DFT results

At the r²SCAN level, the Cl_Cu-O_i pair in cubic Cu (Fm-3m) (108-site supercell, 3.02 Å apart, sharing no host neighbours, O beside 6 Cu) (remark: not checked against measurements) shows a binding energy of the complex (positive if association is favoured) of 0.444 eV.

According to r²SCAN, the Mo-N pair (Mo on Al's site and interstitial N) in Al (Fm-3m) (108-site supercell, 4.29 Å apart, sharing 1 host neighbour, N beside 4 Al) (remark: not checked against measurements; the interaction reaches far, so further shells and periodic images may matter; may not be converged with the k-mesh) has a binding energy of the complex (positive if association is favoured) of 0.112 eV.